Calculations on the (2-1-11) surface of MgAu8 (P-31m) with r2SCAN yield a work function φ of 4.93 eV.